{"formula": "sodium tetrafluorobromate(III) (NaBrF4)", "sg": "I4/mcm, no. 140", "xc": "DFT (r2SCAN)", "energy of formation [eV/atom]": -1.7}
{"formula": "Cs2AgAu", "sg": "Cmcm, no. 63", "xc": "DFT (r2SCAN)", "energy of formation [eV/atom]": -0.2}
{"formula": "KLaTiTcO6", "sg": "P1", "xc": "DFT (r2SCAN)", "energy of formation [eV/atom]": -2.8}
{"formula": "Na3SrBiO5", "sg": "P-1, no. 2", "xc": "DFT (r2SCAN)", "energy of formation [eV/atom]": -1.8}